First-principles data

Sr2Mg3CdIn2Sn2 in C2 | DFT (PBEsol) | Mg–neighbour distance averaged over the 4 closest atoms: 2.892 Å | Cd–neighbour distance averaged over the 4 closest atoms: 2.914 Å
Cd2Mg3ZnS6 in No. 8 | hybrid DFT (HSE06) | Mg–neighbour distance averaged over the 4 closest atoms: 2.456 Å